## Cu5Al5GeO12 in Pm
r2SCAN+U results
calculated electronic band gap: 2.52 eV